{"compound": "clean (111) surface of copper in comparison with amorphous HfO₂ bearing 6.7 OH per square nanometer", "system": "initial uptake of HfCl4 with no inhibitor, precursor partial pressure 10 Pa", "method": "transition-state theory on r²SCAN+rVV10 (no better than guessing on published processes)", "remark": "this method missed its lab check on sticking probabilities; first steps on ideal surfaces, not a film's selectivity; one patch of a glass that a learned potential made; the limits are for a further step that takes 1 s or no time; this approach missed its lab check on selectivity; uptake on HfO2 may be too high", "lower bound on log10 of the ratio of uptake rates, Cu(111) to HfO₂, at 150 °C": -3.0, "lower bound on log10 of the ratio of uptake rates, Cu(111) to HfO₂, at 250 °C": -5.5, "lower bound on log10 of the ratio of uptake rates, Cu(111) to HfO₂, at 350 °C": -7.2, "upper bound on log10 of the uptake-rate ratio, Cu(111) to HfO₂, at 150 °C": 0.0, "upper bound on log10 of the uptake-rate ratio, Cu(111) to HfO₂, at 250 °C": 0.0, "upper bound on log10 of the uptake-rate ratio, Cu(111) to HfO₂, at 350 °C": 0.0}
{"compound": "amorphous In-Ga-Zn oxide (In:Ga:Zn = 3:2:1)", "system": "Zn atom (bonded to 5 O at 1.99 to 2.15 Å), defect-free, quenched sample 1", "method": "LAK on r²SCAN geometries", "remark": "such values missed their lab check; a learned potential made the glass", "⁶⁷Zn NQCC (C_Q) [MHz]": 18.2}
{"compound": "4H-carborundum", "system": "interstitial N adjacent to interstitial N (Nᵢ–Nᵢ), 4H polytype, charge 0, on the C site with 4 Si at 1.89 Å, atom: Si with 2 N at 1.65 to 1.70 Å and 2 C at 1.79 to 1.82 Å, 1.7 Å from the defect", "method": "HSE06 ΔSCF on r²SCAN geometries", "remark": "such values missed their lab check; the frozen core may make Si's shifts 10 to 20% too large", "Si 2p binding energy shift with respect to the corresponding site in the pristine bulk [eV]": -0.26, "Si 2p BE shift referenced to the mean over Si sites in the pristine host [eV]": -0.24}
{"compound": "amorphous InGaZnO4 (cooled at 270 K/ps)", "system": "Zn atom (bonded to 4 O; 3.00 Å from the defect) at an O vacancy holding two H (charge 0; as two H on metals; the missing O was bonded to 2 In and 1 Ga; nearest metals Ga at 1.8 Å, In at 2.3 Å, Zn at 2.8 Å, In at 2.9 Å and Zn at 3.5 Å)", "method": "r²SCAN", "remark": "such values missed their lab check; a learned potential made the glass; includes a lasting rearrangement of the glass", "⁶⁷Zn NQCC (C_Q) [MHz]": -19.2, "asymmetry parameter η of the electric field gradient tensor": 0.64}
{"compound": "yttrium-doped wurtzite Al₀.₈₃Sc₀.₁₇N (16.7% of cation sites)", "system": "zero stress, one Al₃₂Sc₈Y₈N₄₈ special quasirandom structure (SQS), single-domain", "method": "PBEsol", "remark": "the same calculation in r2SCAN+rVV10 missed its lab check", "piezoelectric charge coefficient (d33) [pm/V]": 22.8, "piezoelectric charge coefficient (d31) [pm/V]": -8.9, "piezoelectric charge coefficient (d15) [pm/V]": -4.1, "d33,f with in-plane substrate clamping, along c [pm/V]": 11.86}
{"compound": "step in which adsorbed Al(CH₃)₃ and adsorbed RuF₅ react to give adsorbed Al(CH₃)₃F and adsorbed RuF₄ on Al-terminated RuAl(100)", "method": "harmonic transition-state theory on optB88-vdW//rev-vdW-DF2", "remark": "the same calculation in rev-vdW-DF2 missed its lab check on barriers; DFT didn't follow the whole path", "log₁₀(k_−1/s⁻¹), reverse step, per site with θ = 1 for each reacting adsorbate, T = 300 °C": -5.8}
{"compound": "CH₂CHCHCH₂* → CH₂CHCCH₂* + H* on Ru(101̄5)", "method": "RPBE//rev-vdW-DF2", "remark": "not checked against measurements", "reaction energy E_rxn, non-interacting separate adsorbates [eV]": 0.54}
{"compound": "gas-phase dissociation Te(iPr)⁺ → Te + iPr⁺", "method": "ωB97M-V//ωB97X-D3(BJ)", "remark": "not checked against measurements", "0 K dissociation energy [eV]": 1.19}